crystal  space group  functional  result
monoclinic Mn3VAl2B4  #8  r2SCAN meta-GGA  mean distance from Mn to its 6 nearest neighbours 2.158 Å; mean distance from V to its 6 nearest neighbours 2.156 Å
monoclinic manganese(II) pyrovanadate  #12  DFT-LDA  mean distance from Mn to its 6 nearest neighbours 2.045 Å